DFT results

A Mg substitutional on La (Mg_{La}) in La2ScAlO6 in P2_1/c was studied in r2SCAN with HSE06 band edges, where its transition level above valence band (+1/0) equals 0.74 eV, its transition level below conduction band (+1/0) equals 5.17 eV, its transition level above valence band (0/-1) equals 0.83 eV and its transition level below conduction band (0/-1) equals 5.08 eV. A F substitutional on S (F_{S}) in silver indium sulfide in Pna2_1 (4a site at (0.09, 0.13, 0.38)) was studied in r2SCAN with HSE06 band edges (remark: further charges may be stable), where its transition level above valence band (+1/-1) equals 1.52 eV and its transition level below conduction band (+1/-1) equals 0.08 eV. The vacancy-W pair (V_{Mo}–W_{Mo}) in 2H-molybdenum disulfide was studied in HSE, where its transition level above valence band (0/-1) equals 0.21 eV, its transition level below conduction band (0/-1) equals 1.22 eV, its transition level above valence band (-1/-2) equals 0.73 eV and its transition level below conduction band (-1/-2) equals 0.71 eV. Tb on W's site in WOBr4 in I4 was studied in DD-RSH-CAM (remark: further charges may be stable; 4f levels left out), where its transition level above valence band (0/-1) equals 0.22 eV, its transition level below conduction band (0/-1) equals 2.05 eV, its transition level above valence band (-1/-2) equals 1.99 eV, its transition level below conduction band (-1/-2) equals 0.29 eV, its transition level above valence band (-2/-3) equals 2.22 eV and its transition level below conduction band (-2/-3) equals 0.06 eV. Within DD-RSH-CAM, a Si substitutional on Al (Si_{Al}) in CdAlAsSe in R3m is found to have a transition level above valence band (+1/0) of 2.32 eV and a transition level below conduction band (+1/0) of 0.02 eV. Within r2SCAN with HSE06 band edges, a Fe substitutional on Sn (Fe_{Sn}) in MgSn2O5 in Cmcm (remark: further charges may be stable) is found to have a transition level above valence band (+1/0) of 1.34 eV, a transition level below conduction band (+1/0) of 2.26 eV, a transition level above valence band (0/-1) of 2.13 eV and a transition level below conduction band (0/-1) of 1.47 eV. Si on Al's site next to Ti on Al's site in wurtzite AlN in P63mc was studied in HSE (remark: at or just beyond a band edge in HSE06), where its transition level above valence band (-1/-2) equals 5.71 eV and its transition level below conduction band (-1/-2) equals -0.11 eV. A Sr monovacancy (V_{Sr}) in BaSr2GaO4F in I4/mcm was studied in r2SCAN with HSE06 band edges (remark: further charges may be stable), where its transition level above valence band (-1/-2) equals 1.61 eV and its transition level below conduction band (-1/-2) equals 4.12 eV. A Cu monovacancy (V_{Cu}) in CZTS in I-42m was studied in r2SCAN with HSE06 band edges, where its transition level above valence band (0/-1) equals 0.07 eV and its transition level below conduction band (0/-1) equals 1.08 eV. A Li substitutional on Hg (Li_{Hg}) in stannite Cu2HgSiTe4 in I-42m was studied in r2SCAN+rVV10 with HSE06 band edges, where its transition level above valence band (0/-1) equals 0.02 eV and its transition level below conduction band (0/-1) equals 0.82 eV. Within r2SCAN with HSE06 band edges, P on C's site in 21R-SiC in R3m (site 3a at 0 0 0.13) is found to have a transition level above valence band (+1/0) of 2.67 eV and a transition level below conduction band (+1/0) of 0.07 eV. Measurements on SiC (4H, P63mc) find a defect level below the conduction band of 93 meV (for P, donor). Measurements on SiC (6H, P63mc) find a defect level below the conduction band of 80 meV, or 0.08 eV (for P, donor, shallowest level). A Nb substitutional on W (Nb_{W}) in ordered WSe0.5S1.5 in Pm (1a site at (0, 0, 0)) was studied in r2SCAN+rVV10 with HSE06 band edges, where its transition level above valence band (0/-1) equals 0.10 eV and its transition level below conduction band (0/-1) equals 1.44 eV. Within HSE, Hg vacancy in HgPbP14 in Pnma is found to have a transition level above valence band (0/-2) of 0.97 eV and a transition level below conduction band (0/-2) of 1.07 eV. K on Ba's site in BaSn(PO4)2 in C2/m was studied in HSE (remark: further charges may be stable), where its transition level above valence band (0/-1) equals 0.60 eV and its transition level below conduction band (0/-1) equals 5.34 eV. Within PBE0, the vacancy-Y pair (V_{Al}–Y_{Al}) in alpha-alumina (remark: Y_Al–v_Al(+1) can rearrange into a lower defect; the host may rearrange around Y_Al–v_Al(+1); Y_Al–v_Al can rearrange into a lower defect) is found to have a transition level above valence band (+1/0) of 1.39 eV. Within HSE, Co on Zr's site in Mg4ZrN4 in P-1 is found to have a transition level above valence band (+1/0) of 0.61 eV, a transition level below conduction band (+1/0) of 1.80 eV, a transition level above valence band (0/-1) of 1.10 eV, a transition level below conduction band (0/-1) of 1.31 eV, a transition level above valence band (-1/-2) of 2.25 eV and a transition level below conduction band (-1/-2) of 0.16 eV. Within r2SCAN with HSE06 band edges, a Cr interstitial (Cr_{i}) in ceria (CeO2) (remark: further charges may be stable) is found to have a transition level above valence band (+6/+5) of 0.07 eV, a transition level below conduction band (+6/+5) of 3.45 eV, a transition level above valence band (+5/+4) of 0.61 eV, a transition level below conduction band (+5/+4) of 2.90 eV, a transition level above valence band (+4/+3) of 1.54 eV and a transition level below conduction band (+4/+3) of 1.97 eV. A H interstitial (H_{i}) in LiSr2(CN2)Br3 in Fd-3m was studied in HSE, where its transition level above valence band (+1/-1) equals 3.17 eV and its transition level below conduction band (+1/-1) equals 2.05 eV. Within r2SCAN with HSE06 band edges, As on F's site in BaMgAsF in P4/nmm (remark: further charges may be stable) is found to have a transition level above valence band (+2/+1) of 0.43 eV, a transition level below conduction band (+2/+1) of 1.77 eV, a transition level above valence band (+1/0) of 0.83 eV, a transition level below conduction band (+1/0) of 1.37 eV, a transition level above valence band (0/-2) of 2.01 eV and a transition level below conduction band (0/-2) of 0.19 eV. As vacancy in RhAs2 in P21/c (site 4e at 0.34 0.63 0.13) was studied in r2SCAN with HSE06 band edges (remark: further charges may be stable), where its transition level above valence band (0/-1) equals 0.44 eV and its transition level below conduction band (0/-1) equals 0.28 eV. Within r2SCAN with HSE06 band edges, Mn on Zn's site in Zn4P6N12S in I-43m (remark: Its formation energy is below zero at every Fermi level, so either the crystal takes up this defect in bulk, or a competing phase that would limit it isn't listed) is found to have a transition level above valence band (+2/+1) of 0.28 eV, a transition level below conduction band (+2/+1) of 5.55 eV, a transition level above valence band (+1/0) of 0.96 eV, a transition level below conduction band (+1/0) of 4.87 eV, a transition level above valence band (0/-1) of 5.63 eV and a transition level below conduction band (0/-1) of 0.20 eV. Antisite Te on the Cd sublattice (Te_{Cd}) in ordered Hg0.5Cd0.5Te in P3m1 was studied in r2SCAN+rVV10 with HSE06 band edges (remark: further charges may be stable), where its transition level above valence band (+1/0) equals 0.18 eV and its transition level below conduction band (+1/0) equals 0.44 eV. Within r2SCAN with HSE06 band edges, a Sn substitutional on Ga (Sn_{Ga}) in gallium(III) sulfide in Imm2 is found to have a transition level above valence band (+1/0) of 1.45 eV, a transition level below conduction band (+1/0) of 1.14 eV, a transition level above valence band (0/-1) of 1.47 eV and a transition level below conduction band (0/-1) of 1.11 eV. A F substitutional on S (F_{S}) in CuPt2S4 in P2/m (2m site at (0.25, 0, 0.76)) was studied in HSE (remark: further charges may be stable), where its transition level above valence band (+1/-1) equals 0.87 eV and its transition level below conduction band (+1/-1) equals 0.03 eV. Within HSE, Mg on Ag's site in AgMgVO4 in Pnma is found to have a transition level above valence band (+1/0) of 2.66 eV and a transition level below conduction band (+1/0) of 1.16 eV. The vacancy-Zr pair (V_{In}–Zr_{In}) in bixbyite indium oxide was studied in PBE0 (remark: the host may rearrange around Zr_In–v_In(+1)), where its transition level above valence band (+1/-2) equals 2.13 eV. Within r2SCAN+rVV10 with HSE06 band edges, an Al monovacancy (V_{Al}) in CdAlSbS in R3m (remark: further charges may be stable) is found to have a transition level above valence band (+1/-1) of 0.18 eV, a transition level below conduction band (+1/-1) of 0.87 eV, a transition level above valence band (-1/-2) of 0.95 eV and a transition level below conduction band (-1/-2) of 0.10 eV. Te vacancy in ScSbTe3 in Pnma (site 4c at 0.29 0.25 0.21) was studied in DD-RSH-CAM (remark: further charges may be stable), where its transition level above valence band (+2/0) equals 0.32 eV, its transition level below conduction band (+2/0) equals 0.85 eV, its transition level above valence band (0/-1) equals 0.56 eV, its transition level below conduction band (0/-1) equals 0.60 eV, its transition level above valence band (-1/-2) equals 0.82 eV and its transition level below conduction band (-1/-2) equals 0.34 eV. A S monovacancy (V_{S}) in InGaS3 in Cmc2_1 (4a site at (0, 0.06, 0.71)) was studied in r2SCAN+rVV10 with HSE06 band edges (remark: further charges may be stable), where its transition level above valence band (+2/0) equals 1.57 eV, its transition level below conduction band (+2/0) equals 1.20 eV, its transition level above valence band (0/-1) equals 2.47 eV, its transition level below conduction band (0/-1) equals 0.30 eV, its transition level above valence band (-1/-2) equals 2.54 eV and its transition level below conduction band (-1/-2) equals 0.23 eV. A Li substitutional on Zn (Li_{Zn}) in Cu2ZnGeSe2S2 in Pmn2_1 was studied in HSE, where its transition level above valence band (0/-1) equals 0.06 eV and its transition level below conduction band (0/-1) equals 1.40 eV. N on O's site in Zn2WO4 in C2/c (site 8f at 0.15 0.29 0.68) was studied in r2SCAN with HSE06 band edges, where its transition level above valence band (0/-1) equals 0.02 eV. Within HSE, an Al substitutional on Zr (Al_{Zr}) in ordered PbZr0.5Ti0.5O3 in P4mm is found to have a transition level above valence band (+1/-1) of 0.37 eV and a transition level below conduction band (+1/-1) of 3.11 eV.